## the reaction SiH2Cl2* → SiH2Cl* + Cl* on Si-terminated NbSi2(10-12) precovered with 13.7 Si per nm², 1.53 nm² cell
rev-vdW-DF2 results
remark: the layer has a lower arrangement that the search missed
Si-Cl separation at the saddle point for the dissociating bond: 2.39 Å
ν‡ (magnitude of the imaginary frequency, fixed slab): 170 cm^-1
transition-state net Bader charge of the adsorbate: -0.20 e
ΔZPE‡ (forward): -0.03 eV

## the reaction cyclo[CH(SiCl2)CHCHCHCH]* → cyclo[CH(SiCl)CHCHCHCH]* + Cl* on Si-terminated C49-TiSi2(021) (axes a < c < b)
rev-vdW-DF2 results
Si-Cl separation at the saddle point for the dissociating bond: 2.57 Å
ν‡ (magnitude of the imaginary frequency, fixed slab): 137 cm^-1
transition-state net Bader charge of the adsorbate: -1.53 e
ΔZPE‡ (forward): -0.02 eV

## splitting of surface-bound SiH₂Cl₂ into adsorbed SiH₂Cl and one chlorine adatom on the silicon-terminated (110) face of Mo₃Si precovered with 7.4 bromine atoms per square nanometer, 1.35 nm² cell
rev-vdW-DF2 results
Si-Cl separation at the saddle point for the dissociating bond: 2.85 Å
ν‡ (magnitude of the imaginary frequency, fixed slab): 94 cm^-1
transition-state net Bader charge of the adsorbate: -0.62 e
ΔZPE‡ (forward): -0.04 eV

## reaction SiCl4* → SiCl3* + Cl* on Ni-terminated δ-Ni2Si(100) (axes b < a < c) precovered with 5.7 Cl per nm², 1.05 nm² cell
rev-vdW-DF2 results
remark: DFT didn't follow the whole path
Si-Cl separation at the saddle point for the dissociating bond: 2.14 Å
ν‡ (magnitude of the imaginary frequency, fixed slab): 92 cm^-1
transition-state net Bader charge of the adsorbate: -0.04 e
ΔZPE‡ (forward): -0.01 eV

## dissociation of adsorbed SiCl₂F₂ into adsorbed SiClF₂ and Cl on the Si/Ti-terminated Ti₅Si₃(0001) surface
rev-vdW-DF2 results
remark: the program warned about an electronic state; the barrier may be too low, as DFT didn't follow the whole path; it probably has a faster way to split
Si-Cl separation at the saddle point for the dissociating bond: 3.47 Å
ν‡ (magnitude of the imaginary frequency, fixed slab): 57 cm^-1
transition-state net Bader charge of the adsorbate: -1.23 e
ΔZPE‡ (forward): -0.01 eV